{"formula": "Co native oxide surface model: wurtzite CoO(0001), 5.7 OH/nm², all bridging", "case": "bis(ethylcyclopentadienyl)ruthenium adsorbed on a full inhibitor layer of acetic acid (bound by AcOH + OH* → C2H3O2* + H2O; 5.7 per nm²), 1.40 nm² cell", "xc": "transition-state theory on r2SCAN+rVV10", "remark": "not checked against measurements; with estimated vibrations", "log10 of the rate coefficient for molecular desorption in s⁻¹ at 150 °C": 11.9}
{"formula": "amorphous SiO2 surface with an OH density of 4.1 nm⁻²", "case": "tetraisopropoxohafnium adsorbed on a full inhibitor layer of bis(dimethylamino)dimethylsilane (bound by SiMe2(NMe2)2 + H* → SiC4H12N* + C2H7N; 2.1 per nm²), 1.45 nm² cell", "xc": "transition-state theory on rev-vdW-DF2//r2SCAN+rVV10", "remark": "not checked against measurements; one patch of a glass that a learned potential made; the slab has a lower form; with estimated vibrations", "log10 of the rate coefficient for molecular desorption in s⁻¹ at 150 °C": 11.7}
{"formula": "Si(100)-(2×1), with one H on each dimer atom", "case": "SiH3(NSi2H6) adsorbed, 1.18 nm² cell", "xc": "transition-state theory on HSE06-D3(BJ)//r2SCAN+rVV10", "remark": "not checked against measurements", "log10 of the rate coefficient for molecular desorption in s⁻¹ at 150 °C": 10.6, "log10 of the rate coefficient for molecular desorption in s⁻¹ at 250 °C": 11.9, "log10 of the rate coefficient for molecular desorption in s⁻¹ at 350 °C": 12.7}
{"formula": "clean TiN (100) facet", "case": "tricarbonyl(2,3-dimethylbutadiene)ruthenium adsorbed on a full inhibitor layer of butanethiol (bound by BuSH → C4H9S* + ½ H2; 5.6 per nm²), 1.78 nm² cell", "xc": "transition-state theory on optB88-vdW//r2SCAN+rVV10", "remark": "not checked against measurements; its electronic state is in doubt; the reference layer relaxed to a lower form; with estimated vibrations", "log10 of the rate coefficient for molecular desorption in s⁻¹ at 150 °C": 12.4}
{"formula": "clean Mo(110)", "case": "bis(ethylcyclopentadienyl)ruthenium adsorbed on a full inhibitor layer of butanethiol (bound by BuSH → C4H9S* + ½ H2; 5.9 per nm²), less one molecule per cell,, 1.54 nm² cell", "xc": "transition-state theory on rev-vdW-DF2//r2SCAN+rVV10", "remark": "not checked against measurements; with estimated vibrations", "log10 of the rate coefficient for molecular desorption in s⁻¹ at 150 °C": 12.2}
{"formula": "amorphous Al2O3 surface with an OH density of 7.2 nm⁻²", "case": "HfCl4 adsorbed on a full inhibitor layer of (dimethylamino)trimethylsilane (bound by SiMe3(NMe2) + H* → SiC3H9* + C2H7N; 2.7 per nm²), 1.11 nm² cell", "xc": "transition-state theory on rev-vdW-DF2//r2SCAN+rVV10", "remark": "not checked against measurements; one patch of a glass that a learned potential made; the slab has a lower form; with estimated vibrations", "log10 of the rate coefficient for molecular desorption in s⁻¹ at 150 °C": 12.6}
{"formula": "bare Cu(111)", "case": "trichloro(cyclopentadienyl)hafnium adsorbed on a full inhibitor layer of butanethiol (bound by BuSH → C4H9S* + ½ H2; 6.1 per nm²), less one molecule per cell,, 1.48 nm² cell", "xc": "transition-state theory on r2SCAN+rVV10", "remark": "not checked against measurements; with estimated vibrations", "log10 of the rate coefficient for molecular desorption in s⁻¹ at 150 °C": 12.2}
{"formula": "amorphous Si3N4 with 4.3 NH2 and 4.3 NH per nm²", "case": "dicarbonyl(methylcyclopentadienyl)(nitrosyl)molybdenum adsorbed on a full inhibitor layer of acetylacetone (enol) (bound by Hacac + NH2* → C5H7O2* + NH3; 3.4 per nm²), 1.16 nm² cell", "xc": "transition-state theory on rev-vdW-DF2//r2SCAN+rVV10", "remark": "not checked against measurements; one patch of a glass that a learned potential made; the slab has a lower form; with estimated vibrations", "log10 of the rate coefficient for molecular desorption in s⁻¹ at 150 °C": 12.6}
{"formula": "clean Ru(0001)", "case": "tetrakis(tert-butoxo)hafnium adsorbed on a full inhibitor layer of butylphosphonic acid (bound by BuPO3H2 → PC4H10O3* + ½ H2; 5.7 per nm²), 1.57 nm² cell", "xc": "transition-state theory on optB88-vdW//r2SCAN+rVV10", "remark": "not checked against measurements; the reference layer relaxed to a lower form; with estimated vibrations", "log10 of the rate coefficient for molecular desorption in s⁻¹ at 150 °C": 7.7, "log10 of the rate coefficient for molecular desorption in s⁻¹ at 250 °C": 10.3, "log10 of the rate coefficient for molecular desorption in s⁻¹ at 350 °C": 11.9}
{"formula": "amorphous HfO2 surface with an OH density of 6.7 nm⁻²", "case": "tetrakis(dimethylamido)hafnium adsorbed on a full inhibitor layer of 2,2,6,6-tetramethyl-3,5-heptanedione (enol) (bound by Hthd + OH* → C11H19O2* + H2O; 1.7 per nm²), 1.19 nm² cell", "xc": "transition-state theory on optB88-vdW//r2SCAN+rVV10", "remark": "not checked against measurements; one patch of a glass that a learned potential made; with estimated vibrations", "log10 of the rate coefficient for molecular desorption in s⁻¹ at 150 °C": 9.5, "log10 of the rate coefficient for molecular desorption in s⁻¹ at 250 °C": 11.4, "log10 of the rate coefficient for molecular desorption in s⁻¹ at 350 °C": 12.6}
{"formula": "hydroxylated m-ZrO2(-111), bridging OH coverage 4.5 nm⁻²", "case": "tetrakis(dimethylamido)hafnium adsorbed on a full inhibitor layer of butanal (bound by butanal + H* → C4H9O*; 3.0 per nm²), 1.33 nm² cell", "xc": "transition-state theory on rev-vdW-DF2//r2SCAN+rVV10", "remark": "not checked against measurements; with estimated vibrations", "log10 of the rate coefficient for molecular desorption in s⁻¹ at 150 °C": 12.5}
{"formula": "amorphous WO3 with 4.1 × 10¹⁴ OH/cm² (model of W native oxide)", "case": "H2 adsorbed, 1.46 nm² cell", "xc": "transition-state theory on optB88-vdW//r2SCAN+rVV10", "remark": "not checked against measurements; one patch of a glass that a learned potential made", "log10 of the rate coefficient for molecular desorption in s⁻¹ at 450 °C": 13.1}
{"formula": "bare W(110)", "case": "tetrakis(tert-butoxo)hafnium adsorbed on a full inhibitor layer of acetic acid (bound by AcOH → C2H3O2* + ½ H2; 7.4 per nm²), less one molecule per cell,, 1.48 nm² cell", "xc": "transition-state theory on optB88-vdW//r2SCAN+rVV10", "remark": "not checked against measurements; with estimated vibrations", "log10 of the rate coefficient for molecular desorption in s⁻¹ at 150 °C": 11.5}
{"formula": "Cu2O(100) with a bridging OH density of 5.6 nm⁻², as a model of the native oxide on Cu", "case": "MoCl5 adsorbed on a full inhibitor layer of butylphosphonic acid (bound by BuPO3H2 + OH* → PC4H10O3* + H2O; 5.6 per nm²), 1.43 nm² cell", "xc": "transition-state theory on HSE06-D3(BJ)//r2SCAN+rVV10", "remark": "not checked against measurements; its electronic state is in doubt; the adsorbed precursor is ionized, so this holds only at about one per cell; with estimated vibrations", "log10 of the rate coefficient for molecular desorption in s⁻¹ at 250 °C": 12.4}
{"formula": "a-MoO3 with 4.1 OH/nm² (Mo native oxide model)", "case": "tricarbonyl(trimethylenemethane)ruthenium adsorbed on a full inhibitor layer of (dimethylamino)trimethylsilane (bound by SiMe3(NMe2) + H* → SiC3H9* + C2H7N; 2.7 per nm²), 1.46 nm² cell", "xc": "transition-state theory on HSE06-D3(BJ)//r2SCAN+rVV10", "remark": "not checked against measurements; one patch of a glass that a learned potential made; with estimated vibrations", "log10 of the rate coefficient for molecular desorption in s⁻¹ at 150 °C": 12.7}
{"formula": "amorphous Ta2O5 surface with an OH density of 4.7 nm⁻²", "case": "tricarbonyl(trimethylenemethane)ruthenium adsorbed on a full inhibitor layer of bis(dimethylamino)dimethylsilane (bound by SiMe2(NMe2)2 + H* → SiC4H12N* + C2H7N; 3.1 per nm²), less one molecule per cell,, 1.27 nm² cell", "xc": "transition-state theory on optB88-vdW//r2SCAN+rVV10", "remark": "not checked against measurements; one patch of a glass that a learned potential made; the slab has a lower form; with estimated vibrations", "log10 of the rate coefficient for molecular desorption in s⁻¹ at 150 °C": 10.6, "log10 of the rate coefficient for molecular desorption in s⁻¹ at 250 °C": 11.9, "log10 of the rate coefficient for molecular desorption in s⁻¹ at 350 °C": 12.8}